Simulation summary

At the PBEsol level, orthorhombic Co6Sc3TiZr2 in Cmmm, orthorhombic (-2.4% biaxial strain in the (001) plane) (remark: without LO-TO splitting) shows a highest-frequency Γ mode without LO–TO splitting of 287 1/cm.
At the PBEsol level, rhombohedral Fe3Mo3Pt2 in R32, rhombohedral shows a heat of formation of 0.0 eV per atom.
According to SevenNet-0 (machine-learned potential), rhombohedral AlCa2O6Ta in R-3, rhombohedral has an atomic volume of 11 Å³ per atom.
At the HSE06 level, triclinic BiO12Sb5W in P1, triclinic (remark: doubtful: it includes the strain energy of another functional's geometry) shows a ΔH_mix relative to Bi6WO12 (R-3) and Sb6WO12 (R-3) of -0.288 meV per atom.
At the r2SCAN level, K4Be4AsP3 in Imm2 (remark: doubtful) shows an effective mass of electrons of 0.45 mₑ.
According to revTPSS, Hf3ZrIn2 in P-3m1 has a computed band-gap energy of 0.0 eV.
According to PBEsol, tetragonal AuBiOTe in P4/nmm, tetragonal has an atomic volume of 20 Å³ per atom.
At the HSE06 level, rhombohedral Cd2HgS2Se in R3m, rhombohedral shows a computed band-gap energy of 0.9 eV.